Simulation summary

amorphous InGaZnO4 (cooled at 270 K/ps), O atom (bonded to 1 In, 1 Ga and 1 Zn at 1.84 to 2.07 Å), defect-free, quenched sample 2 by DFT-r2SCAN (remark: such values missed their lab check; a learned potential made the glass) → quadrupole coupling C_Q of ¹⁷O 3.22 MHz, field-gradient asymmetry η 0.42